Simulation summary

1. Mn3Fe3PdNi [Cmcm]: PBEsol longest center-to-vertex distance in the Ni coordination polyhedron 2.439 angstrom
2. Ru2NiCu5 [C2/m], 10 GPa: r²SCAN longest center-to-vertex distance in the Ni coordination polyhedron 2.937 angstrom, (V − V_0)/V_0 -4.354 %
3. Mo5Ru3Ni2 [Cm], at 5 GPa: r²SCAN longest center-to-vertex distance in the Ni coordination polyhedron 2.921 angstrom, (V − V_0)/V_0 -1.760 %
4. NiPdIn2 [Pmm2]: r²SCAN longest center-to-vertex distance in the Ni coordination polyhedron 3.214 angstrom